Computed values

monoclinic La3AcN2Te3 in Cm, monoclinic was studied in the Bethe-Salpeter equation (on r²SCAN's bands), where its lowest singlet exciton binding energy from the Bethe–Salpeter equation equals 0.227 eV, its first bright exciton energy above S1 equals 67 meV, its E(first non-dark singlet) − E(S1) equals 67 meV and its ΔEST equals 8.8 meV.